Computed values

| formula | system | functional | interatomic distance d_P–O from the defect P, averaged over 3 adjacent O atoms [angstrom] | net spin magnetic moment [μB] |
|---|---|---|---|---|
| α-Al2O3 | P-on-Al substitution (P_Al), C3 geometry, q = -2 | r²SCAN | 1.930 | 0 |